La₂Ni₃OsSi₄ (space group P4̄m2)
functional: r2SCAN meta-GGA
n(La 5d) per atom summed over filled states: 2.4
barycentre of the filled part of the La 5d band referenced to the Fermi energy: -3.01 eV
n(La 4f) per atom summed over filled states: 0.2
barycentre of the filled part of the La 4f band referenced to the Fermi energy: -2.07 eV
n(Ni 3d) per atom summed over filled states: 8.8
barycentre of the filled part of the Ni 3d band referenced to the Fermi energy: -2.31 eV

Ag₄Zn₃Ga (space group P4/mmm)
functional: r2SCAN meta-GGA
n(Ga 4p) per atom summed over filled states: 2.5
barycentre of the filled part of the Ga 4p band referenced to the Fermi energy: -3.77 eV

ordered Hf₀.₅Zr₁.₅InC (space group P3m1)
functional: r2SCAN meta-GGA
n(Hf 5d) per atom summed over filled states: 2.9
n(Zr 4d) per atom summed over filled states: 2.9
barycentre of the filled part of the Zr 4d band referenced to the Fermi energy: -2.37 eV
n(In 5s) per atom summed over filled states: 1.2
barycentre of the filled part of the In 5s band referenced to the Fermi energy: -5.20 eV
n(In 5p) per atom summed over filled states: 2.2

Tl₄PbSe₃ (space group P4/ncc)
functional: r2SCAN+rVV10
n(Tl 6s) per atom summed over filled states: 1.7
normalized first moment of the occupied Tl 6s projected density of states about the VBM: -5.16 eV
n(Tl 6p) per atom summed over filled states: 1.2
n(Pb 6s) per atom summed over filled states: 1.9
normalized first moment of the occupied Pb 6s projected density of states about the VBM: -7.92 eV
n(Pb 6p) per atom summed over filled states: 1.6

Ba2MgAu3In4 (space group P-4m2)
functional: r2SCAN meta-GGA
n(Ba 5p) per atom summed over filled states: 6.0
barycentre of the filled part of the Ba 5p band referenced to the Fermi energy: -13.68 eV
n(Au 5d) per atom summed over filled states: 9.7
barycentre of the filled part of the Au 5d band referenced to the Fermi energy: -4.60 eV
n(In 5s) per atom summed over filled states: 1.5
barycentre of the filled part of the In 5s band referenced to the Fermi energy: -5.35 eV

shandite-type Co₃InSnS₂
functional: r2SCAN meta-GGA
n(Co 3d) per atom summed over filled states: 7.9
barycentre of the filled part of the Co 3d band referenced to the Fermi energy: -1.98 eV
n(In 5s) per atom summed over filled states: 1.3
barycentre of the filled part of the In 5s band referenced to the Fermi energy: -5.89 eV
n(In 5p) per atom summed over filled states: 2.0
n(Sn 5s) per atom summed over filled states: 1.5

CsGe (space group P4̄3n)
functional: r2SCAN meta-GGA
n(Cs 5p) per atom summed over filled states: 5.9
normalized first moment of the occupied Cs 5p projected density of states about the VBM: -9.70 eV
n(Ge 4s) per atom summed over filled states: 1.6
normalized first moment of the occupied Ge 4s projected density of states about the VBM: -6.82 eV
n(Ge 4p) per atom summed over filled states: 3.0
normalized first moment of the occupied Ge 4p projected density of states about the VBM: -1.35 eV

Ba₂InPaS₆ (space group P2₁/c)
functional: r2SCAN+rVV10
n(Ba 5p) per atom summed over filled states: 6.0
normalized first moment of the occupied Ba 5p projected density of states about the VBM: -11.75 eV
n(In 5s) per atom summed over filled states: 0.9
normalized first moment of the occupied In 5s projected density of states about the VBM: -6.25 eV
n(In 5p) per atom summed over filled states: 1.6
n(Pa 6d) per atom summed over filled states: 2.9